single Mo atom adsorbed on the Cu(110) surface at a biaxial tensile strain of 3% / GGA-PBEsol (remark: not checked against measurements; the adatom is metastable, as it's lower once it enters or rearranges the surface) / activation energy for adatom hopping along the easiest direction 0.177 eV / ΔE_hop, second easiest direction 1.558 eV / Ea (exchange mechanism, adatom with surface atom) 0.181 eV
single Cu adatom on W(110) with Cr in a quarter of its top layer / r2SCAN+rVV10 (remark: not checked against measurements; the slab's magnetism may be an artefact; the added element's arrangement is assumed) / activation energy for adatom hopping along the easiest direction 0.342 eV
single Cu adatom on Mo(110) with Sn in a quarter of its top layer / r2SCAN+rVV10 (remark: not checked against measurements; the added element's arrangement is assumed) / activation energy for adatom hopping along the easiest direction 0.689 eV
single Co atom adsorbed on the Ru(0001) surface at a biaxial tensile strain of 3% / GGA-PBEsol (remark: not checked against measurements) / activation energy for adatom hopping along the easiest direction 0.381 eV
a single Rh adatom on Ir(110) / r2SCAN+rVV10 (remark: this method missed its lab check on barriers; the program warned about an electronic state; the slab's magnetism may be an artefact) / activation energy for adatom hopping along the easiest direction 0.771 eV / ΔE_hop, second easiest direction 1.525 eV / Ea (exchange mechanism, adatom with surface atom) 1.248 eV
lone Ir adatom on Cl/Si(111) with every first-layer Si atom bearing one Cl / r2SCAN+rVV10 (remark: this method missed its lab check on barriers; it lies within the top layers, so is no ordinary adatom; the saddle lies beneath the surface; may depend on the cell and k-mesh) / activation energy for adatom hopping along the easiest direction 0.387 eV
single W adatom on Ta(110) with Si in a quarter of its top layer / GGA-PBEsol (remark: not checked against measurements; the adatom is metastable, as it's lower once it enters or rearranges the surface; the added element's arrangement is assumed) / activation energy for adatom hopping along the easiest direction 1.852 eV
single Co atom adsorbed on monolayer 1T-HfS₂ / rev-vdW-DF2 (remark: the same calculation in r2SCAN+rVV10 missed its lab check on barriers) / activation energy for adatom hopping along the easiest direction 1.029 eV